compound, symmetry, case, functional, unit-cell edge length a [Å], b [Å], lattice parameter c [Å], ⟨d⟩ from the doped site to its 4 NNs [Å], lattice volume change on a per-atom basis [%]
triclinic InGaAl₄Sb₆, P1, "Sn_Al (site 3 of 4), substituted fraction x = 1/8", r2SCAN, 4.453, 7.709, 11.72, 2.860, 2.556